Computed values

Ca3RhCu (space group Pmmn), (001) surface, 12.9 Å film by SOGGA => density of states within about 0.2 eV of the Fermi energy 0.424 states/eV per atom
In₂AuPd, film with its surfaces parallel to the (110) planes, thickness t ≈ 12 Å by GGA-PBEsol (remark: doubtful) => density of states within about 0.2 eV of the Fermi energy 0.313 states/eV per atom
Ti3VC2N2 (space group Cm), (010) surface, 7.4 Å film by HISS => density of states within about 0.2 eV of the Fermi energy 0.271 states/eV per atom
In₂Ir₃V (101) surface (space group P4/mmm, #123), 11.2 Å slab by vdW-DF-cx => density of states within about 0.2 eV of the Fermi energy 0.635 states/eV per atom
SnCe (space group P6₃/mmc, #194) by HSE => density of states within about 0.2 eV of the Fermi energy 0.456 states/eV per atom, Fermi velocity averaged over the Fermi surface 2.252 10⁵ m/s
Ga₆NiCo₅, film with its surfaces parallel to the (010) planes, roughly 12 Å in thickness, corresponding to a {110} face of the cubic parent by GGA-PBEsol => density of states within about 0.2 eV of the Fermi energy 0.559 states/eV per atom, largest on-site spin moment 0.000 μ_B
In₂PdLa₂ (001) surface (space group C2/m, #12), 11.3 Å slab by GGA-PBEsol => density of states within about 0.2 eV of the Fermi energy 0.965 states/eV per atom
Sn₄Pd (space group P4/nbm, #125) by r²SCAN => density of states within about 0.2 eV of the Fermi energy 0.440 states/eV per atom
ZrTi2Nb6 (space group C2/m) by HSE => density of states within about 0.2 eV of the Fermi energy 1.188 states/eV per atom
SnZr₂Mg (100) surface (space group I4/mmm, #139), 8.6 Å slab by GGA-PBEsol => density of states within about 0.2 eV of the Fermi energy 0.921 states/eV per atom
Mo₄W₅ (space group C2/m, #12) by HSE => density of states within about 0.2 eV of the Fermi energy 0.361 states/eV per atom
WV₂ (101̄0) surface (space group P3̄m1, #164), 14.7 Å slab by LDA => density of states within about 0.2 eV of the Fermi energy 1.289 states/eV per atom